Simulation summary

* Al2La2I (P63/mmc, no. 194), neutral antisite lanthanum on the aluminum sublattice (LaAl), 30-atom cell: r2SCAN DOS within ~0.4 eV of E_F 0.449 states/eV per atom
* Sn4Cu8Ag3Au (Cm, no. 8), neutral antisite silver on the copper sublattice (AgCu) (site 6 of 6), 32-atom cell: PBE DOS within ~0.4 eV of E_F 0.301 states/eV per atom
* Hf3S2Se3Te (P3m1, no. 156), antimony substitutional on sulfur (SbS) (site 2 of 2), 1 in 8: PBE+D3(BJ) DOS within ~0.4 eV of E_F 0.228 states/eV per atom
* PtIrSi2 (100) surface (Pmn21, no. 31), 3.5 Å film: PBEsol DOS within ~0.4 eV of E_F 0.612 states/eV per atom
* CrTaN2 (P-6, no. 174): PBEsol DOS within ~0.4 eV of E_F 0.458 states/eV per atom, spin polarisation of the electronic states near the Fermi level 55.67 %, maximum local spin moment 1.371 μB
* HfTi2CN2 (P-3m1, no. 164), neutral hafnium monovacancy (VHf), 24-atom cell: optB88-vdW DOS within ~0.4 eV of E_F 0.227 states/eV per atom
* SrCu2As2 (I4/mmm), Au substituting for Cu, 1 in 10: LDA DOS within ~0.4 eV of E_F 0.346 states/eV per atom
* epsilon-SnAg3 (Pmmn, no. 59): PBEsol DOS within ~0.4 eV of E_F 0.282 states/eV per atom